Computed values

At the r²SCAN level, scheelite-type strontium molybdate (space group I4$_{1}$/a) shows a net spin moment of 0.0 Bohr magnetons per atom.
At the r²SCAN level, L12 Pd$_{3}$Sn shows a net spin moment of 0.0 Bohr magnetons per atom.
According to r²SCAN+rVV10, BSe (boron monoselenide) (space group R3m) has a net spin moment of 0.0 Bohr magnetons per atom.
At the r²SCAN level, GaTeCl (space group Pnnm) shows a net spin moment of 0.0 Bohr magnetons per atom.
At the r²SCAN level, Gd$_{2}$ScC$_{2}$I (space group P$\bar{3}$m1) (remark: the magnetic order is undecided) shows a net spin moment of 0.0 Bohr magnetons per atom.
According to r²SCAN, intermetallic ThPd$_{2}$Al$_{3}$ (space group P6/mmm) has a net spin moment of 0.0 Bohr magnetons per atom.
At the GGA-PBE level, intermetallic Ba$_{2}$EuAu$_{2}$ (space group P$\bar{3}$m1) shows a net spin moment of 1.4 Bohr magnetons per atom.
At the r²SCAN level, ThRe2B2 (space group Fddd) shows a net spin moment of 0.0 Bohr magnetons per atom.